First-principles data

Within r²SCAN+rVV10 with HSE06 band edges, Cmce Ba2PdF6(100) on Fm-3m PbS(100) is found to have an Ev(film) - Ev(substrate) of -3.00 eV.
the interface between Yb and AlGaSb2(001) was studied in r²SCAN with HSE06 band edges (remark: this method failed a lab check: a barrier's change between two contacts on one III–V crystal; this method failed a lab check: a barrier's change between two nitrides or other such compounds on Si or Ge), where its φBn equals 0.18 eV and its φBp equals 0.67 eV.
the interface between HfSi2 and Si(001), with interfacial B was studied in r2SCAN meta-GGA, where its interfacial energy σ equals 1.15 J/m2.
V2GaC(0001) on an InGaZnO4(11-20) substrate was studied in r²SCAN+rVV10, where its minimum interfacial distance equals 1.92 Å and its interface dipole equals 0.95 eV.